Computed values

[r2SCAN, at 300 K with vibrations] tetragonal FeSbO4 (No. 109): mean atomic volume at T = 300 K (r²SCAN, lattice vibrations included) = 11.14 Å^3/atom
[r2SCAN, at 300 K with vibrations] trigonal Ta2N (No. 162): mean atomic volume at T = 300 K (r²SCAN, lattice vibrations included) = 13.37 Å^3/atom
[r2SCAN+rVV10, at 300 K with vibrations] tetragonal ZnCuAgGeTe4 (No. 82): mean atomic volume at T = 300 K (r²SCAN, lattice vibrations included) = 28.55 Å^3/atom
[r2SCAN, at 300 K with vibrations] elpasolite GaNaRb2F6: mean atomic volume at T = 300 K (r²SCAN, lattice vibrations included) = 15.14 Å^3/atom